WC gives ZrMoN2 [P-6m2] (at 7.5 GPa) a density of states within about 0.2 eV of the Fermi level of 0.522 states/eV per atom and a mean Fermi velocity of 2.773 10⁵ m/s.